Relaxed structures from a DFT study of Na on Zn's site at the threading mixed (a+c) dislocation in ZnO (P63mc)

They can include metastable forms and reference structures, such as a clean host or a free molecule. Learned potentials proposed many of the starting structures, and made any amorphous part.

The defect in the dipole's cell (NaO336Zn335, net moment 0.9 μB), relaxed in r2SCAN:
672
Lattice="19.4025 -19.5811 2.2742 19.1206 19.5811 -3.3933 0 0 10.4225" pbc="T T T"
O 21.903 9.299 -1.957
O 17.123 12.073 -2.031
O 23.559 12.124 -1.982
O 15.785 14.914 -2.042
O 20.353 12.105 -1.935
O 18.942 14.924 -1.835
O 22.155 14.928 -1.819
Zn 28.387 7.464 -1.731
Zn 13.818 10.295 -1.691
Zn 26.741 10.238 -1.591
O 17.671 17.747 -1.613
O 20.884 17.726 -1.611
Zn 15.487 13.082 -1.502
Zn 25.167 7.482 -1.405
Zn 17.027 10.199 -1.437
Zn 23.518 10.259 -1.379
Zn 25.187 13.052 -1.393
Zn 26.904 4.74 -1.334
Zn 18.698 7.414 -1.314
Zn 21.956 7.457 -1.274
Zn 20.278 10.233 -1.334
Zn 18.708 13.03 -1.326
Zn 21.958 13.043 -1.285
Zn 17.266 15.828 -1.207
Zn 20.519 4.665 -1.1
Zn 23.746 4.682 -1.132
Zn 20.537 15.833 -1.131
Zn 35.729 0.899 -0.97
Zn 32.518 1.271 -1.024
Zn 28.876 2.078 -1.021
Zn 25.741 1.915 -0.899
Zn 19.282 18.628 -0.898
Zn 30.66 -0.574 -0.778
Zn 19.351 1.905 -0.82
Zn 22.549 1.903 -0.828
O 32.873 4.728 -0.631
Zn 21.316 -0.888 -0.487
Zn 24.509 -0.885 -0.518
Zn 27.676 -0.837 -0.542
O 8.454 1.938 -0.515
O 11.653 1.885 -0.532
Zn 34.581 3.75 -0.427
O 7.22 4.701 -0.291
Zn 26.525 -3.668 -0.18
Zn 13.011 0.56 -0.216
O 10.552 4.622 -0.131
O 9.028 7.471 -0.095
Zn 29.776 -3.597 -0.03
Zn 3.645 0.915 0.029
Zn 6.847 0.93 0.013
Zn 10.029 0.876 0.001
O 10.696 10.313 0.034
Zn 28.368 -6.448 0.111
O 30.006 4.661 0.106
Zn 17.025 -3.747 0.159
Zn 5.584 3.731 0.243
O 12.309 7.384 0.154
O 28.311 7.485 0.233
Zn 8.835 3.714 0.303
O 13.958 4.404 0.348
O 13.871 10.308 0.307
Zn 31.566 -6.355 0.407
Zn 7.363 6.539 0.428
O 26.683 10.273 0.377
Zn 12.127 3.575 0.513
Zn 31.67 3.687 0.533
O 15.475 7.363 0.474
O 15.513 13.133 0.501
O 33.885 -1.566 0.637
O 26.894 4.696 0.632
Zn 10.598 6.47 0.593
O 25.142 7.476 0.565
O 17.06 10.233 0.552
O 20.287 10.243 0.647
O 23.495 10.278 0.595
O 25.135 13.103 0.581
Zn 15.579 -6.587 0.704
O 12.345 -4.74 0.657
Zn 29.982 6.541 0.651
O 18.725 7.404 0.673
O 21.96 7.443 0.703
O 18.729 13.059 0.662
O 21.941 13.08 0.694
O 10.745 -7.505 0.825
Na 33.244 -3.732 0.762
O 17.251 4.549 0.774
O 23.761 4.644 0.843
Zn 12.239 9.285 0.772
Zn 28.35 9.344 0.838
O 17.286 15.899 0.793
O 32.404 1.752 0.878
O 20.54 4.622 0.885
Zn 13.829 6.33 0.927
Zn 13.809 12.215 0.909
O 20.511 15.887 0.852
Zn 14.007 -9.365 0.967
O 35.712 1.062 1.016
O 28.937 1.944 0.953
Zn 14.049 -3.937 1.064
O 25.778 1.853 1.083
Zn 26.797 6.588 1.115
Zn 15.399 9.274 1.055
Zn 25.131 9.346 1.146
O 19.251 18.695 1.08
O 7.597 -7.481 1.206
Zn 12.424 -6.603 1.244
O 9.302 -4.699 1.227
O 30.666 -0.581 1.191
O 16.163 1.717 1.182
O 19.372 1.831 1.165
O 22.579 1.847 1.155
Zn 28.544 3.837 1.193
Zn 17.078 6.476 1.248
Zn 18.657 9.302 1.244
Zn 17.065 12.118 1.181
Zn 15.554 14.989 1.216
Zn 23.59 6.539 1.335
Zn 21.911 9.327 1.277
Zn 20.332 12.107 1.293
Zn 23.566 12.127 1.255
Zn 10.825 -9.357 1.432
O 27.726 -0.924 1.434
Zn 35.517 -0.888 1.411
Zn 15.583 3.627 1.355
Zn 20.351 6.526 1.376
Zn 18.878 14.893 1.378
Zn 22.124 14.905 1.415
O 6.21 -4.644 1.481
O 11.328 -1.959 1.526
O 21.342 -0.961 1.497
O 24.552 -0.954 1.463
Zn 25.39 3.745 1.493
O 34.516 3.922 1.536
O 14.92 -1.382 1.559
O 18.119 -1.022 1.562
Zn 32.496 -0.828 1.626
Zn 18.902 3.729 1.555
Zn 22.169 3.739 1.585
Zn 17.645 17.673 1.598
Zn 20.852 17.68 1.621
Zn 9.254 -6.585 1.723
O 8.169 -1.831 1.665
O 12.965 0.583 1.739
Zn 10.95 -3.847 1.781
O 23.348 -3.749 1.778
O 26.615 -3.742 1.812
O 4.97 -1.835 1.754
Zn 27.426 0.998 1.795
Zn 30.639 1.392 1.785
Zn 34.149 1.999 1.782
O 20.13 -3.759 1.866
Zn 17.82 0.906 1.928
Zn 20.991 0.947 1.899
Zn 24.201 0.953 1.864
O 20.132 -14.892 2.045
O 23.353 -14.886 1.959
O 21.901 -6.547 2.033
O 25.145 -6.536 1.992
O 29.968 -3.642 2.006
O 10.047 0.948 1.974
O 3.668 0.963 2.011
O 6.877 0.98 1.993
O 21.897 -12.117 2.119
O 25.146 -12.1 2.078
O 23.567 -9.327 2.097
O 26.832 -9.303 2.126
O 28.42 -6.476 2.104
O 16.963 -3.885 2.119
Zn 7.827 -3.72 2.101
Zn 29.395 -1.744 2.142
Zn 14.851 0.63 2.106
O 20.337 -9.345 2.22
O 18.69 -6.595 2.239
Zn 4.638 -3.724 2.235
Zn 22.964 -1.851 2.207
Zn 26.169 -1.842 2.197
O 5.609 3.776 2.227
Zn 19.837 -18.693 2.345
O 16.97 -14.836 2.261
O 18.684 -12.098 2.305
Zn 19.765 -1.858 2.276
Zn 13.047 -1.455 2.344
O 8.878 3.776 2.294
O 31.683 -6.305 2.429
Zn 16.584 -1.974 2.379
Zn 9.826 -0.975 2.352
Zn 6.588 -0.923 2.433
O 31.4 3.762 2.446
O 7.385 6.573 2.41
Zn 21.762 -15.881 2.549
O 17.108 -9.339 2.507
Zn 21.765 -4.646 2.525
Zn 24.985 -4.631 2.484
Zn 3.367 -0.936 2.478
O 12.21 3.671 2.516
Zn 28.296 -4.552 2.58
Zn 33.058 4.714 2.628
O 10.64 6.501 2.581
O 29.851 6.556 2.62
Zn 18.574 -15.906 2.676
Zn 23.534 -13.059 2.678
O 15.469 -12.095 2.663
Zn 25.203 -10.235 2.724
Zn 23.539 -7.443 2.67
Zn 26.784 -7.404 2.691
O 15.486 -6.551 2.668
Zn 18.63 -4.696 2.715
Zn 11.73 1.741 2.687
Zn 2.063 1.854 2.734
Zn 5.276 1.881 2.704
Zn 8.489 1.873 2.716
Zn 20.32 -13.08 2.786
Zn 21.982 -10.268 2.777
Zn 28.441 -10.227 2.818
Zn 20.351 -7.474 2.801
O 12.281 9.279 2.768
O 28.262 9.321 2.806
O 13.913 -9.316 2.932
Zn 30.041 -7.348 2.87
O 13.847 -3.673 2.915
Zn 7.236 4.673 2.933
O 13.884 6.322 2.931
O 13.869 12.183 2.913
Zn 18.779 -10.262 2.98
O 33.405 -3.507 3.029
Zn 17.145 -13.05 3.052
O 12.311 -12.066 3.145
Zn 17.164 -7.476 3.106
Zn 31.646 -4.388 3.069
Zn 10.535 4.582 3.08
O 26.705 6.519 3.084
Zn 9.007 7.468 3.122
O 15.446 9.244 3.051
O 25.084 9.313 3.116
O 12.332 -6.514 3.211
Zn 15.506 -4.664 3.214
O 28.363 3.711 3.158
O 17.115 6.43 3.238
O 18.679 9.277 3.227
Zn 10.655 10.32 3.241
O 17.108 12.108 3.175
O 23.557 12.125 3.228
O 15.612 14.999 3.245
Zn 15.587 -10.263 3.338
Zn 30.035 4.742 3.335
O 23.543 6.482 3.31
O 21.9 9.3 3.254
O 20.349 12.108 3.275
O 10.737 -9.294 3.397
O 35.479 -0.829 3.391
O 15.648 3.545 3.361
O 20.346 6.479 3.357
Zn 12.246 7.378 3.362
O 18.905 14.92 3.367
O 22.14 14.928 3.393
Zn 13.974 -13.052 3.5
O 32.439 -0.558 3.537
O 18.909 3.659 3.545
O 25.297 3.655 3.467
Zn 13.845 4.406 3.529
Zn 28.363 7.492 3.482
Zn 13.821 10.293 3.527
Zn 14.005 -7.477 3.577
O 22.129 3.665 3.567
Zn 26.732 10.248 3.619
O 17.662 17.737 3.582
O 20.875 17.719 3.603
O 9.169 -6.511 3.69
O 10.809 -3.712 3.744
O 30.571 1.307 3.743
Zn 15.415 7.358 3.686
Zn 15.463 13.08 3.712
Zn 12.411 -10.236 3.802
O 24.138 0.867 3.845
O 27.351 0.904 3.779
O 34.196 2.103 3.762
Zn 25.159 7.484 3.806
Zn 17.023 10.22 3.768
Zn 23.516 10.261 3.833
Zn 25.183 13.056 3.818
Zn 12.516 -4.683 3.908
Zn 33.848 -1.831 3.921
O 17.78 0.833 3.905
O 20.947 0.869 3.879
Zn 26.89 4.741 3.881
Zn 18.695 7.422 3.896
Zn 21.954 7.458 3.937
Zn 20.278 10.234 3.878
Zn 18.71 13.026 3.897
Zn 21.957 13.042 3.928
Zn 17.212 4.606 3.983
Zn 17.258 15.832 3.998
Zn 10.842 -7.463 4.07
O 7.741 -3.641 4.073
O 29.311 -1.875 4.137
O 14.772 0.575 4.066
Zn 20.517 4.667 4.109
Zn 23.741 4.682 4.078
Zn 20.515 15.826 4.077
O 4.586 -3.664 4.212
O 22.914 -1.92 4.186
O 26.122 -1.915 4.175
Zn 35.729 0.93 4.218
Zn 32.501 1.336 4.24
Zn 28.872 2.104 4.192
O 19.842 -18.623 4.328
O 19.714 -1.931 4.254
O 12.96 -1.322 4.307
O 9.737 -0.886 4.338
Zn 25.744 1.914 4.315
Zn 19.271 18.621 4.314
Zn 7.64 -7.474 4.448
O 16.587 -2.1 4.355
O 6.52 -0.851 4.414
Zn 16.149 1.855 4.392
Zn 19.353 1.906 4.39
Zn 22.552 1.902 4.383
O 21.774 -15.832 4.529
Zn 9.333 -4.728 4.475
O 21.704 -4.69 4.5
O 24.948 -4.67 4.466
O 3.32 -0.875 4.457
Zn 30.67 -0.558 4.463
O 23.512 -7.452 4.647
O 28.271 -4.605 4.578
O 32.949 4.817 4.594
O 18.568 -15.819 4.65
O 23.538 -13.024 4.656
O 25.204 -10.22 4.705
O 26.787 -7.417 4.679
O 18.535 -4.752 4.682
Zn 6.201 -4.666 4.72
Zn 21.324 -0.889 4.723
Zn 24.522 -0.891 4.691
Zn 27.699 -0.843 4.67
O 2.026 1.91 4.713
O 5.238 1.934 4.684
O 8.455 1.936 4.696
O 11.653 1.883 4.679
O 20.307 -13.035 4.759
O 21.959 -10.248 4.75
O 28.466 -10.22 4.806
O 20.291 -7.483 4.77
Zn 11.251 -2.079 4.767
Zn 14.89 -1.302 4.789
Zn 18.105 -0.909 4.784
Zn 34.599 3.755 4.779
O 18.733 -10.243 4.948
O 30.075 -7.374 4.87
Zn 8.13 -1.882 4.896
O 7.22 4.698 4.919
O 17.109 -12.989 5.016
Zn 23.329 -3.686 5.003
Zn 26.571 -3.675 5.018
Zn 4.937 -1.875 4.985
Zn 13.011 0.558 4.994
Zn 18.258 -17.719 5.092
O 17.076 -7.5 5.072
O 31.671 -4.423 5.104
Zn 20.136 -3.677 5.097
O 10.552 4.62 5.08
O 9.026 7.465 5.113
Zn 23.393 -14.916 5.192
Zn 25.135 -6.487 5.222
O 15.347 -4.768 5.168
Zn 29.852 -3.564 5.202
Zn 3.646 0.914 5.24
Zn 6.848 0.928 5.224
Zn 10.029 0.874 5.212
O 10.688 10.296 5.235
Zn 20.2 -14.927 5.283
Zn 25.157 -12.099 5.308
O 15.518 -10.249 5.303
Zn 23.583 -9.298 5.33
Zn 21.916 -6.492 5.268
Zn 28.385 -6.44 5.332
O 29.87 4.789 5.294
Zn 21.942 -12.118 5.356
Zn 26.819 -9.279 5.35
Zn 17.031 -3.744 5.368
O 12.308 7.38 5.365
O 28.276 7.532 5.448
Zn 17.074 -14.885 5.509
O 13.902 -12.993 5.467
Zn 18.77 -12.107 5.55
Zn 20.386 -9.317 5.46
O 13.899 -7.513 5.541
Zn 18.738 -6.534 5.481
Zn 5.585 3.729 5.454
Zn 8.835 3.712 5.514
O 13.871 10.3 5.524
Zn 31.623 -6.359 5.624
O 13.957 4.402 5.559
Zn 7.362 6.535 5.638
O 26.669 10.292 5.589
Zn 17.194 -9.335 5.748
Zn 12.127 3.574 5.723
Zn 31.598 4.041 5.654
O 15.475 7.359 5.685
O 15.509 13.106 5.699
O 12.321 -10.255 5.767
O 26.862 4.709 5.846
Zn 10.597 6.468 5.803
O 25.126 7.485 5.774
O 17.06 10.231 5.756
O 23.488 10.283 5.806
O 25.128 13.111 5.792
Zn 15.593 -12.11 5.894
Zn 15.583 -6.579 5.913
O 12.349 -4.731 5.87
O 33.837 -1.72 5.911
Zn 29.952 6.645 5.892
O 18.723 7.405 5.882
O 21.954 7.446 5.914
O 20.284 10.246 5.858
O 18.724 13.063 5.881
O 21.938 13.081 5.905
O 10.744 -7.492 6.035
O 17.249 4.548 5.985
Zn 12.235 9.281 5.983
O 17.297 15.909 5.976
Zn 33.345 -3.653 6.082
O 20.535 4.622 6.095
O 23.748 4.647 6.054
Zn 13.828 6.328 6.138
Zn 28.338 9.384 6.059
Zn 13.804 12.205 6.148
O 20.507 15.885 6.059
Zn 14.011 -9.354 6.178
O 35.754 1.01 6.203
O 32.561 1.34 6.213
O 28.944 1.988 6.161
Zn 14.051 -3.925 6.275
O 25.781 1.857 6.297
Zn 26.78 6.601 6.326
Zn 15.403 9.27 6.265
O 19.245 18.691 6.292
Zn 12.417 -12.1 6.391
O 7.593 -7.473 6.414
O 9.3 -4.694 6.439
O 30.607 -0.576 6.407
O 16.163 1.716 6.393
O 19.373 1.831 6.376
O 22.58 1.848 6.366
Zn 28.512 3.868 6.432
Zn 25.124 9.353 6.359
Zn 17.064 12.111 6.404
Zn 15.593 14.954 6.441
Zn 12.425 -6.596 6.453
Zn 17.077 6.475 6.46
Zn 23.582 6.541 6.548
Zn 18.655 9.302 6.455
Zn 21.907 9.329 6.49
Zn 20.329 12.11 6.508
Zn 23.563 12.131 6.468
Zn 10.817 -9.345 6.638
O 27.702 -0.917 6.642
Zn 35.508 -0.918 6.61
Zn 15.581 3.626 6.566
Zn 20.347 6.527 6.587
Zn 18.87 14.899 6.606
Zn 22.12 14.907 6.625
O 6.204 -4.64 6.692
O 11.327 -1.956 6.737
O 21.339 -0.959 6.707
O 24.542 -0.953 6.672
Zn 25.371 3.745 6.705
O 34.527 3.872 6.74
O 14.918 -1.384 6.768
O 18.118 -1.021 6.773
Zn 32.493 -0.644 6.781
Zn 18.899 3.729 6.766
Zn 22.161 3.739 6.797
Zn 17.64 17.667 6.825
Zn 20.849 17.678 6.828
Zn 9.25 -6.58 6.935
O 8.166 -1.83 6.876
O 12.966 0.584 6.949
Zn 10.948 -3.845 6.992
O 23.342 -3.748 6.987
O 26.595 -3.742 7.008
O 4.965 -1.836 6.965
Zn 27.445 1.007 6.994
Zn 30.685 1.503 6.972
Zn 34.221 1.955 7.012
O 18.228 -17.655 7.069
O 20.131 -3.756 7.075
Zn 17.82 0.907 7.139
Zn 20.991 0.948 7.11
Zn 24.204 0.953 7.072
O 23.356 -14.886 7.17
O 21.903 -6.545 7.244
O 25.144 -6.538 7.203
O 29.896 -3.642 7.192
O 10.047 0.947 7.185
O 3.67 0.959 7.221
O 6.877 0.979 7.204
O 20.14 -14.888 7.255
O 21.901 -12.116 7.329
O 25.146 -12.102 7.288
O 23.569 -9.327 7.307
O 26.829 -9.308 7.335
O 28.415 -6.487 7.319
O 16.966 -3.881 7.329
Zn 7.822 -3.718 7.312
Zn 14.851 0.63 7.317
O 20.343 -9.341 7.43
O 18.696 -6.588 7.449
Zn 4.628 -3.724 7.445
Zn 22.957 -1.851 7.418
Zn 26.156 -1.842 7.405
Zn 29.378 -1.727 7.365
O 5.607 3.774 7.439
O 16.985 -14.827 7.475
O 18.696 -12.092 7.517
Zn 19.763 -1.856 7.487
O 31.396 3.651 7.484
O 8.877 3.774 7.505
Zn 19.836 -18.689 7.554
O 31.676 -6.389 7.607
Zn 16.583 -1.972 7.59
Zn 13.045 -1.452 7.556
Zn 9.824 -0.975 7.563
Zn 6.583 -0.924 7.644
O 7.38 6.566 7.621
O 17.123 -9.324 7.716
Zn 21.762 -4.646 7.736
Zn 24.974 -4.632 7.693
Zn 3.36 -0.939 7.688
O 12.21 3.669 7.727
Zn 21.766 -15.882 7.76
Zn 28.25 -4.562 7.796
Zn 33.068 4.625 7.845
O 10.639 6.496 7.792
Zn 18.586 -15.898 7.891
Zn 23.536 -13.06 7.89
O 15.5 -12.058 7.862
Zn 25.201 -10.238 7.937
Zn 23.538 -7.444 7.882
Zn 26.777 -7.412 7.906
O 15.492 -6.546 7.878
Zn 18.632 -4.692 7.927
Zn 11.729 1.74 7.898
Zn 2.067 1.851 7.946
Zn 5.276 1.879 7.916
Zn 8.489 1.871 7.927
O 29.877 6.495 7.855
Zn 20.327 -13.077 7.999
Zn 21.984 -10.267 7.989
Zn 28.436 -10.236 8.028
Zn 20.353 -7.472 8.014
O 12.278 9.271 7.98
O 28.271 9.301 8.025
O 13.924 -9.304 8.144
Zn 30.028 -7.374 8.095
O 13.85 -3.669 8.129
O 33.395 -3.582 8.108
Zn 7.234 4.668 8.145
O 13.884 6.317 8.142
Zn 18.786 -10.256 8.192
Zn 31.539 -4.45 8.161
O 13.849 12.197 8.153
Zn 17.156 -13.041 8.26
Zn 17.171 -7.465 8.319
Zn 10.535 4.578 8.291
O 26.712 6.518 8.294
Zn 9.002 7.456 8.335
O 15.443 9.24 8.262
O 25.088 9.311 8.329
O 12.316 -12.045 8.36
O 12.335 -6.508 8.421
Zn 15.509 -4.659 8.424
O 28.398 3.72 8.394
O 18.685 9.266 8.438
O 17.114 6.428 8.45
O 23.548 6.483 8.523
Zn 10.642 10.291 8.46
Zn 15.605 -10.233 8.554
O 10.734 -9.281 8.606
O 35.474 -0.849 8.58
O 15.648 3.543 8.573
Zn 30.129 4.667 8.57
O 20.35 6.475 8.568
Zn 12.246 7.372 8.573
Zn 14.015 -12.956 8.733
O 32.42 -0.61 8.739
O 25.306 3.661 8.68
Zn 13.844 4.403 8.74
Zn 14.01 -7.464 8.789
O 18.91 3.658 8.757
O 22.133 3.666 8.779
O 9.167 -6.505 8.902
O 30.564 1.289 8.926
Zn 15.413 7.355 8.897
Zn 12.414 -10.208 9.009
O 10.81 -3.709 8.955
O 27.341 0.906 8.982
O 34.218 2.08 8.984
Zn 12.517 -4.677 9.119
Zn 33.837 -1.857 9.104
O 17.778 0.832 9.116
O 20.944 0.869 9.089
O 24.133 0.871 9.054
Zn 17.212 4.604 9.195
Zn 10.844 -7.45 9.282
O 7.74 -3.638 9.284
O 14.772 0.574 9.277
O 4.582 -3.66 9.422
O 22.905 -1.918 9.398
O 26.103 -1.912 9.386
O 29.279 -1.875 9.362
O 19.854 -18.634 9.537
O 19.708 -1.933 9.465
O 12.958 -1.32 9.518
O 9.736 -0.884 9.55
O 16.583 -2.103 9.567
O 6.518 -0.849 9.625
Zn 16.148 1.854 9.604
O 21.773 -15.835 9.74
Zn 7.634 -7.459 9.663
Zn 9.332 -4.722 9.687
O 21.691 -4.693 9.711
O 24.918 -4.675 9.676
O 3.317 -0.873 9.668
O 28.182 -4.622 9.786
O 18.569 -15.836 9.866
O 23.534 -13.027 9.868
O 25.196 -10.226 9.917
O 23.503 -7.457 9.859
O 26.767 -7.43 9.891
O 18.527 -4.758 9.894
Zn 6.197 -4.66 9.932
O 2.023 1.91 9.925
O 5.237 1.935 9.896
O 20.301 -13.04 9.973
O 21.953 -10.252 9.963
O 28.453 -10.238 10.016
O 20.284 -7.488 9.982
Zn 11.249 -2.076 9.979
Zn 14.887 -1.304 10.002
Zn 18.101 -0.911 9.996
O 30.034 -7.423 10.089
O 31.4 -4.57 10.083
Zn 8.128 -1.878 10.107
O 17.098 -13.004 10.226
O 18.726 -10.251 10.161
Zn 23.31 -3.684 10.217
Zn 4.934 -1.872 10.195
Zn 18.273 -17.739 10.308
O 17.07 -7.513 10.286
Zn 20.126 -3.679 10.31
Zn 23.392 -14.918 10.404
Zn 25.125 -6.489 10.433
O 15.344 -4.776 10.379
Zn 20.199 -14.933 10.495
Zn 25.154 -12.104 10.52
O 15.51 -10.277 10.52
Zn 23.578 -9.302 10.542
Zn 21.908 -6.495 10.48
Zn 21.937 -12.122 10.568
Zn 26.813 -9.288 10.563
Zn 17.072 -14.899 10.718
O 13.897 -13.058 10.692
Zn 20.379 -9.322 10.672
Zn 18.731 -6.54 10.694
Zn 18.76 -12.116 10.76
O 13.896 -7.524 10.753
O 12.32 -10.279 10.974
Zn 17.184 -9.349 10.963
Zn 15.582 -12.139 11.122
Zn 12.431 -12.121 11.609
O 18.221 -17.671 12.285
